DFT results

formula	symmetry	method	calculated Eg^dir [eV]
SnCdSrSe₄	No. 40	HSE06	2.65